DFT results

Calculations on a 3-atom platinum nucleus on the clean TiC(100) surface (energetically preferred 3D or upright adsorption geometry) with r²SCAN+rVV10 yield a r_min(Pt-Pt) within the cluster of 2.48 Å, a distance to the nearest surface C atom of 1.93 Å, a Bader net charge on the supported cluster (positive = electron-deficient) of -0.95 e, a net spin magnetization of the cluster by Hirshfeld partitioning of 0.0 μB and a cluster–support adhesion energy, E_adh (gas-phase cluster fixed in the adsorbed geometry as reference, positive for binding) of 7.82 eV.